{"compound": "orthorhombic Y3AsTe2", "space_group": "Immm", "method": "r2SCAN+rVV10", "plasma frequency ωp [eV]": 4.19, "square root of the mean-square Fermi velocity [×10⁵ m/s]": 6.73, "bulk resistivity × electron mean free path [×10⁻¹⁶ Ω m²]": 19.5, "minimum unscreened plasma frequency [eV]": 2.86, "max. plasma freq. [eV]": 4.98, "ρλ product along the best axis [×10⁻¹⁶ Ω m²]": 14.9}
{"compound": "hexagonal cobalt silicide (Co5Si3)", "space_group": "P63/mcm", "method": "r²SCAN", "plasma frequency ωp [eV]": 3.11, "square root of the mean-square Fermi velocity [×10⁵ m/s]": 2.61, "bulk resistivity × electron mean free path [×10⁻¹⁶ Ω m²]": 17.2, "minimum unscreened plasma frequency [eV]": 2.41, "max. plasma freq. [eV]": 4.16, "ρλ product along the best axis [×10⁻¹⁶ Ω m²]": 8.80}
{"compound": "hexagonal PrNi5 intermetallic", "space_group": "P6/mmm", "method": "r²SCAN", "plasma frequency ωp [eV]": 4.18, "square root of the mean-square Fermi velocity [×10⁵ m/s]": 3.56, "bulk resistivity × electron mean free path [×10⁻¹⁶ Ω m²]": 11.4, "minimum unscreened plasma frequency [eV]": 3.93, "max. plasma freq. [eV]": 4.63, "ρλ product along the best axis [×10⁻¹⁶ Ω m²]": 9.09}
{"compound": "hexagonal indium gallium germanide (In3Ga4Ge2)", "space_group": "P-62m", "method": "r²SCAN", "plasma frequency ωp [eV]": 6.30, "square root of the mean-square Fermi velocity [×10⁵ m/s]": 9.98, "bulk resistivity × electron mean free path [×10⁻¹⁶ Ω m²]": 13.1, "minimum unscreened plasma frequency [eV]": 6.12, "max. plasma freq. [eV]": 6.66, "ρλ product along the best axis [×10⁻¹⁶ Ω m²]": 11.9}
{"compound": "tetragonal Hf3Co2Ir intermetallic", "space_group": "P4/mmm", "method": "r²SCAN", "plasma frequency ωp [eV]": 4.21, "square root of the mean-square Fermi velocity [×10⁵ m/s]": 4.56, "bulk resistivity × electron mean free path [×10⁻¹⁶ Ω m²]": 13.5, "minimum unscreened plasma frequency [eV]": 2.98, "max. plasma freq. [eV]": 4.71, "ρλ product along the best axis [×10⁻¹⁶ Ω m²]": 11.1}
{"compound": "tetragonal Mg3Pt2Au intermetallic", "space_group": "P4/mmm", "method": "r²SCAN", "plasma frequency ωp [eV]": 6.70, "square root of the mean-square Fermi velocity [×10⁵ m/s]": 10.8, "bulk resistivity × electron mean free path [×10⁻¹⁶ Ω m²]": 12.4, "minimum unscreened plasma frequency [eV]": 6.22, "max. plasma freq. [eV]": 7.58, "ρλ product along the best axis [×10⁻¹⁶ Ω m²]": 10.4}
{"compound": "cubic hafnium nickel antimonide (HfNiSb)", "space_group": "F-43m", "method": "r²SCAN", "plasma frequency ωp [eV]": 4.91, "square root of the mean-square Fermi velocity [×10⁵ m/s]": 5.95, "bulk resistivity × electron mean free path [×10⁻¹⁶ Ω m²]": 12.3}
{"compound": "tetragonal strontium lanthanum iron oxide (Sr2LaFe2O7)", "space_group": "I4/mmm", "method": "r2SCAN+U", "plasma frequency ωp [eV]": 2.19, "square root of the mean-square Fermi velocity [×10⁵ m/s]": 5.58, "bulk resistivity × electron mean free path [×10⁻¹⁶ Ω m²]": 57.9, "minimum unscreened plasma frequency [eV]": 0.35, "max. plasma freq. [eV]": 2.67, "ρλ product along the best axis [×10⁻¹⁶ Ω m²]": 39.0}
{"compound": "orthorhombic Mn6Rh5Pt intermetallic", "space_group": "Cmmm", "method": "r²SCAN", "plasma frequency ωp [eV]": 3.44, "square root of the mean-square Fermi velocity [×10⁵ m/s]": 3.69, "bulk resistivity × electron mean free path [×10⁻¹⁶ Ω m²]": 17.2, "minimum unscreened plasma frequency [eV]": 2.28, "max. plasma freq. [eV]": 4.04, "ρλ product along the best axis [×10⁻¹⁶ Ω m²]": 12.2}
{"compound": "Ta2VW5", "space_group": "I4/mmm", "method": "r²SCAN", "plasma frequency ωp [eV]": 7.13, "square root of the mean-square Fermi velocity [×10⁵ m/s]": 8.43, "bulk resistivity × electron mean free path [×10⁻¹⁶ Ω m²]": 8.54, "minimum unscreened plasma frequency [eV]": 7.11, "max. plasma freq. [eV]": 7.17, "ρλ product along the best axis [×10⁻¹⁶ Ω m²]": 8.49}
{"compound": "BaAuIn2", "space_group": "Cmcm", "method": "r²SCAN", "plasma frequency ωp [eV]": 3.92, "square root of the mean-square Fermi velocity [×10⁵ m/s]": 6.09, "bulk resistivity × electron mean free path [×10⁻¹⁶ Ω m²]": 20.8, "minimum unscreened plasma frequency [eV]": 3.31, "max. plasma freq. [eV]": 4.33, "ρλ product along the best axis [×10⁻¹⁶ Ω m²]": 17.6}
{"compound": "Ba2AuGa", "space_group": "P21/m", "method": "r²SCAN", "plasma frequency ωp [eV]": 1.73, "square root of the mean-square Fermi velocity [×10⁵ m/s]": 2.93, "bulk resistivity × electron mean free path [×10⁻¹⁶ Ω m²]": 53.6, "minimum unscreened plasma frequency [eV]": 1.06, "max. plasma freq. [eV]": 2.45, "ρλ product along the best axis [×10⁻¹⁶ Ω m²]": 29.4}
{"compound": "tetragonal lanthanum iridium copper germanide (La2Ir4CuGe3)", "space_group": "P-4m2", "method": "r²SCAN", "plasma frequency ωp [eV]": 3.24, "square root of the mean-square Fermi velocity [×10⁵ m/s]": 3.88, "bulk resistivity × electron mean free path [×10⁻¹⁶ Ω m²]": 19.6, "minimum unscreened plasma frequency [eV]": 1.99, "max. plasma freq. [eV]": 3.71, "ρλ product along the best axis [×10⁻¹⁶ Ω m²]": 15.4}
{"compound": "Y3Pt2", "space_group": "P-3m1", "method": "r²SCAN", "plasma frequency ωp [eV]": 3.84, "square root of the mean-square Fermi velocity [×10⁵ m/s]": 5.59, "bulk resistivity × electron mean free path [×10⁻¹⁶ Ω m²]": 19.1, "minimum unscreened plasma frequency [eV]": 3.78, "max. plasma freq. [eV]": 3.96, "ρλ product along the best axis [×10⁻¹⁶ Ω m²]": 18.3}
{"compound": "tetragonal Ti2Bi intermetallic", "space_group": "I4/mmm", "method": "r²SCAN", "plasma frequency ωp [eV]": 2.74, "square root of the mean-square Fermi velocity [×10⁵ m/s]": 3.03, "bulk resistivity × electron mean free path [×10⁻¹⁶ Ω m²]": 23.6, "minimum unscreened plasma frequency [eV]": 2.48, "max. plasma freq. [eV]": 3.19, "ρλ product along the best axis [×10⁻¹⁶ Ω m²]": 18.0}
{"compound": "hexagonal NbMnSn4 intermetallic", "space_group": "P6222", "method": "r²SCAN", "plasma frequency ωp [eV]": 3.07, "square root of the mean-square Fermi velocity [×10⁵ m/s]": 4.01, "bulk resistivity × electron mean free path [×10⁻¹⁶ Ω m²]": 23.4, "minimum unscreened plasma frequency [eV]": 2.11, "max. plasma freq. [eV]": 3.45, "ρλ product along the best axis [×10⁻¹⁶ Ω m²]": 18.9}
{"compound": "Zr5CuBi3", "space_group": "P63/mcm", "method": "r²SCAN", "plasma frequency ωp [eV]": 2.86, "square root of the mean-square Fermi velocity [×10⁵ m/s]": 3.87, "bulk resistivity × electron mean free path [×10⁻¹⁶ Ω m²]": 24.5, "minimum unscreened plasma frequency [eV]": 2.11, "max. plasma freq. [eV]": 3.97, "ρλ product along the best axis [×10⁻¹⁶ Ω m²]": 13.3}
{"compound": "anti-Th3P4-type Yb4As3", "method": "r²SCAN", "plasma frequency ωp [eV]": 0.66, "square root of the mean-square Fermi velocity [×10⁵ m/s]": 0.41, "bulk resistivity × electron mean free path [×10⁻¹⁶ Ω m²]": 74.4, "transport spin polarization Pt [%]": -23}
{"compound": "SrPd5Sn3", "space_group": "Cmcm", "method": "r²SCAN", "plasma frequency ωp [eV]": 3.31, "square root of the mean-square Fermi velocity [×10⁵ m/s]": 4.40, "bulk resistivity × electron mean free path [×10⁻¹⁶ Ω m²]": 22.0, "minimum unscreened plasma frequency [eV]": 2.88, "max. plasma freq. [eV]": 3.96, "ρλ product along the best axis [×10⁻¹⁶ Ω m²]": 16.3}
{"compound": "tetragonal LaIrPtAl2 intermetallic", "space_group": "P4/nmm", "method": "r²SCAN", "plasma frequency ωp [eV]": 3.83, "square root of the mean-square Fermi velocity [×10⁵ m/s]": 4.38, "bulk resistivity × electron mean free path [×10⁻¹⁶ Ω m²]": 16.0, "minimum unscreened plasma frequency [eV]": 3.29, "max. plasma freq. [eV]": 4.07, "ρλ product along the best axis [×10⁻¹⁶ Ω m²]": 14.1}
{"compound": "Chevrel-phase ErMo6Se8", "method": "r²SCAN", "plasma frequency ωp [eV]": 1.25, "square root of the mean-square Fermi velocity [×10⁵ m/s]": 1.54, "bulk resistivity × electron mean free path [×10⁻¹⁶ Ω m²]": 51.4, "minimum unscreened plasma frequency [eV]": 0.86, "max. plasma freq. [eV]": 1.79, "ρλ product along the best axis [×10⁻¹⁶ Ω m²]": 25.4}
{"compound": "orthorhombic Eu3Rh intermetallic", "space_group": "Pnma", "method": "r²SCAN", "plasma frequency ωp [eV]": 1.57, "square root of the mean-square Fermi velocity [×10⁵ m/s]": 1.89, "bulk resistivity × electron mean free path [×10⁻¹⁶ Ω m²]": 44.1, "minimum unscreened plasma frequency [eV]": 1.38, "max. plasma freq. [eV]": 1.79, "ρλ product along the best axis [×10⁻¹⁶ Ω m²]": 37.2}
{"compound": "orthorhombic Ca3RhAg2 intermetallic", "space_group": "Cmmm", "method": "r²SCAN", "plasma frequency ωp [eV]": 4.18, "square root of the mean-square Fermi velocity [×10⁵ m/s]": 6.29, "bulk resistivity × electron mean free path [×10⁻¹⁶ Ω m²]": 19.0, "minimum unscreened plasma frequency [eV]": 4.08, "max. plasma freq. [eV]": 4.28, "ρλ product along the best axis [×10⁻¹⁶ Ω m²]": 17.9}
{"compound": "monoclinic lithium manganese bromide (LiMnBr4)", "space_group": "P2/m", "method": "r2SCAN+U+rVV10", "plasma frequency ωp [eV]": 0.89, "square root of the mean-square Fermi velocity [×10⁵ m/s]": 2.11, "bulk resistivity × electron mean free path [×10⁻¹⁶ Ω m²]": 146, "minimum unscreened plasma frequency [eV]": 0.66, "max. plasma freq. [eV]": 1.08, "ρλ product along the best axis [×10⁻¹⁶ Ω m²]": 86.5}
{"compound": "orthorhombic ordered MnGa0.25Al0.75", "space_group": "Pmmm", "method": "r²SCAN", "plasma frequency ωp [eV]": 3.74, "square root of the mean-square Fermi velocity [×10⁵ m/s]": 4.57, "bulk resistivity × electron mean free path [×10⁻¹⁶ Ω m²]": 17.5, "minimum unscreened plasma frequency [eV]": 2.64, "max. plasma freq. [eV]": 5.14, "ρλ product along the best axis [×10⁻¹⁶ Ω m²]": 10.2}
{"compound": "orthorhombic FrCm2Cl8", "space_group": "Cmmm", "method": "r2SCAN+rVV10", "plasma frequency ωp [eV]": 2.17, "square root of the mean-square Fermi velocity [×10⁵ m/s]": 10.8, "bulk resistivity × electron mean free path [×10⁻¹⁶ Ω m²]": 113, "minimum unscreened plasma frequency [eV]": 0.03, "max. plasma freq. [eV]": 3.75, "ρλ product along the best axis [×10⁻¹⁶ Ω m²]": 37.7}
{"compound": "monoclinic AuAl intermetallic", "space_group": "P21/m", "method": "r²SCAN", "plasma frequency ωp [eV]": 6.28, "square root of the mean-square Fermi velocity [×10⁵ m/s]": 11.1, "bulk resistivity × electron mean free path [×10⁻¹⁶ Ω m²]": 14.4, "minimum unscreened plasma frequency [eV]": 5.18, "max. plasma freq. [eV]": 7.51, "ρλ product along the best axis [×10⁻¹⁶ Ω m²]": 10.7}
{"compound": "triclinic TiVW intermetallic", "space_group": "P-1", "method": "r²SCAN", "plasma frequency ωp [eV]": 4.47, "square root of the mean-square Fermi velocity [×10⁵ m/s]": 3.29, "bulk resistivity × electron mean free path [×10⁻¹⁶ Ω m²]": 8.93, "minimum unscreened plasma frequency [eV]": 3.54, "max. plasma freq. [eV]": 5.30, "ρλ product along the best axis [×10⁻¹⁶ Ω m²]": 6.62}
{"compound": "WMoCo", "space_group": "Fddd", "method": "r²SCAN", "plasma frequency ωp [eV]": 2.68, "square root of the mean-square Fermi velocity [×10⁵ m/s]": 2.36, "bulk resistivity × electron mean free path [×10⁻¹⁶ Ω m²]": 17.2, "minimum unscreened plasma frequency [eV]": 2.42, "max. plasma freq. [eV]": 3.13, "ρλ product along the best axis [×10⁻¹⁶ Ω m²]": 12.9}
{"compound": "rhombohedral Sc4Co2Pd intermetallic", "space_group": "R-3m", "method": "r²SCAN", "plasma frequency ωp [eV]": 3.09, "square root of the mean-square Fermi velocity [×10⁵ m/s]": 3.68, "bulk resistivity × electron mean free path [×10⁻¹⁶ Ω m²]": 19.6, "minimum unscreened plasma frequency [eV]": 2.98, "max. plasma freq. [eV]": 3.28, "ρλ product along the best axis [×10⁻¹⁶ Ω m²]": 16.6}
{"compound": "tetragonal RhIrIn4 intermetallic", "space_group": "P4/mmm", "method": "r²SCAN", "plasma frequency ωp [eV]": 5.98, "square root of the mean-square Fermi velocity [×10⁵ m/s]": 8.11, "bulk resistivity × electron mean free path [×10⁻¹⁶ Ω m²]": 12.0, "minimum unscreened plasma frequency [eV]": 4.44, "max. plasma freq. [eV]": 6.61, "ρλ product along the best axis [×10⁻¹⁶ Ω m²]": 9.58}
{"compound": "La5Co2Zn2", "space_group": "Cmce", "method": "r²SCAN", "plasma frequency ωp [eV]": 2.19, "square root of the mean-square Fermi velocity [×10⁵ m/s]": 2.68, "bulk resistivity × electron mean free path [×10⁻¹⁶ Ω m²]": 29.8, "minimum unscreened plasma frequency [eV]": 2.12, "max. plasma freq. [eV]": 2.24, "ρλ product along the best axis [×10⁻¹⁶ Ω m²]": 28.3}